Formula	Space group	Theory	Volume [Å³/atom]
TaMg	Cmme, no. 67	r²SCAN	20
Hg<sub>2</sub>Cu<sub>2</sub>SiSe<sub>5</sub>	C222<sub>1</sub>, no. 20	r²SCAN+rVV10	23